Calculations on polar orthorhombic (Pca21) Hf0.75Zr0.25O2 with Ba on 6.25% of the cation sites and compensating vacancies on 3.12% of the O sites (stress-free, one quasi-random Hf23Zr7Ba2O62 cell, single domain, axis 1 the long one and 3 along the polarization as counted from fluorite) with DFT-r2SCAN (remark: not checked against measurements) yield a stiffness matrix element C44 of 88 GPa, a stiffness matrix element C55 of 76 GPa and a stiffness matrix element C66 of 103 GPa.
With DFT-PBEsol, we obtain for polar o-HfO₂ co-doped on the cation sublattice with La (6.25%) and W (3.12%) (σ = 0, Hf₂₉La₂WO₆₄ SQS (one configuration), monodomain, direction 1 = longest axis, direction 3 = +P defined from the fluorite structure) (remark: not checked against measurements) a stiffness matrix element C44 of 85 GPa, a stiffness matrix element C55 of 80 GPa and a stiffness matrix element C66 of 117 GPa.
Calculations on polar o-Hf₀.₅Zr₀.₅O₂ co-doped on the cation sublattice with Al (6.25%) and P (6.25%) (σ = 0, Hf₁₄Zr₁₄Al₂P₂O₆₄ SQS (one configuration), monodomain, direction 1 = longest axis, direction 3 = +P defined from the fluorite structure) with r²SCAN+rVV10 (remark: not checked against measurements) yield a stiffness matrix element C44 of 79 GPa, a stiffness matrix element C55 of 70 GPa and a stiffness matrix element C66 of 88 GPa.
Calculations on polar orthorhombic (Pca21) Hf0.75Zr0.25O2 with Sc on 12.5% of the cation sites and compensating vacancies on 3.12% of the O sites (stress-free, one quasi-random Hf21Zr7Sc4O62 cell, single domain, axis 1 the long one and 3 along the polarization as counted from fluorite) with DFT (LDA) (remark: not checked against measurements; the polar phase is strongly distorted) yield a stiffness matrix element C44 of 70 GPa, a stiffness matrix element C55 of 61 GPa and a stiffness matrix element C66 of 95 GPa.